Compound  System  Theory  Remark  Result
Si(100)-(2×1), with one H on each dimer atom, after adding 5.1 HF per nm²  one impact of a neutral 25 eV Ar atom, normal incidence, impact parameter 1.55 Å to F (0.4 Å above the top) and 1.44 Å to Si (0.5 Å below the top), slab at 0 K  r2SCAN molecular dynamics  one trajectory, not a mean  greatest depth of the Ar (below the host's highest atom, negative above it) 4.22 Å; closest approach of the projectile to any F atom 1.91 Å; closest approach of the projectile to any H atom 2.04 Å; closest approach of the projectile to any Si atom 1.87 Å; greatest recoil energy of any of the slab's Si atoms 3.01 eV; greatest recoil energy of any of the slab's H atoms 1.23 eV
rearranged form of bare β-Si3N4(0001)  one impact of a neutral 25 eV Ar atom, incident along the normal, on a line that passes 1.78 Å from N 0.8 Å below the top and 0.46 Å from Si 1.9 Å below the top, slab at 0 K  r2SCAN molecular dynamics  one trajectory, not a mean  greatest depth of the Ar (below the host's highest atom, negative above it) 0.75 Å; closest approach of the projectile to any N atom 1.97 Å; closest approach of the projectile to any Si atom 1.58 Å; greatest recoil energy of any of the slab's Si atoms 4.64 eV; greatest recoil energy of any of the slab's N atoms 3.02 eV